Calculated properties

Calculations on amorphous SiO₂/HfO₂ with a mixed-oxide dipole layer (75% W, 25% Sr) with r²SCAN (remark: a learned potential made the glass) yield a ΔVt of -0.501 V, an additional thickness of 3.91 angstrom and an energy per cation relative to the crystalline oxide of -0.457 eV.

Calculations on amorphous SiO₂/HfO₂ with a mixed-oxide dipole layer (75% Ba, 25% Nb) with r²SCAN (remark: a learned potential made the glass) yield a ΔVt of -1.18 V, an additional thickness of 3.15 angstrom and an energy per cation relative to the crystalline oxide of -1.32 eV.

With r²SCAN, we obtain for amorphous SiO₂/HfO₂ with a mixed-oxide dipole layer (75% Ba, 25% Ge) (remark: a learned potential made the glass) a ΔVt of -1.15 V, an additional thickness of 3.01 angstrom and an energy per cation relative to the crystalline oxide of -1.24 eV.

Calculations on amorphous SiO₂/HfO₂ with a mixed-oxide dipole layer (75% Al, 25% P) with r²SCAN (remark: a learned potential made the glass) yield a ΔVt of 0.041 V, an additional thickness of 2.42 angstrom and an energy per cation relative to the crystalline oxide of 0.060 eV.

With r²SCAN, we obtain for amorphous SiO₂/HfO₂ with a mixed-oxide dipole layer (75% Ba, 25% Gd) (remark: a learned potential made the glass) a ΔVt of -1.00 V, an additional thickness of 3.06 angstrom and an energy per cation relative to the crystalline oxide of -1.15 eV.

Calculations on amorphous SiO₂/HfO₂ with a mixed-oxide dipole layer (75% Be, 25% Nb) with r²SCAN (remark: a learned potential made the glass) yield a ΔVt of -0.063 V, an additional thickness of 1.67 angstrom and an energy per cation relative to the crystalline oxide of 0.396 eV.

With r²SCAN, we obtain for an amorphous SiO₂–HfO₂ dielectric stack incorporating an interlayer of aluminum oxide (remark: a learned potential made the glass) a ΔVt of 0.183 V, an additional thickness of 1.96 angstrom and an energy per cation relative to the crystalline oxide of 0.407 eV.

With r²SCAN, we obtain for amorphous SiO2/HfO2 with an oxide layer of 75% B and 25% Nb (remark: a learned potential made the glass) a ΔVt of -0.099 V, an additional thickness of 2.48 angstrom and an energy per cation relative to the crystalline oxide of 0.117 eV.